Task: estimate the GGA-PBEsol result for trigonal PtSeTe (space group P-3m1, No. 164).
Answer: DOS within ~0.2 eV of E_F 0.426 states/eV per atom

Experiment gives unstrained NiTi (austenite, Pm-3m) a band gap of 0 eV (metallic, no gap).
Task: estimate the TM result for B33 NiTi ((001) in-plane biaxial strain of -1.5%).
Answer: calculated energy gap 0.0 eV

Q: What does r2SCAN meta-GGA give for Sn3SbO4F3 (space group R3) (remark: doubtful)?
A: The electron band mass is 2.07 m0.

Task: estimate the HSE06 hybrid DFT result for triclinic CsMgBeCl5 (space group P1, No. 1) (remark: without LO-TO splitting).
Answer: ω_max(Γ) 638 cm⁻¹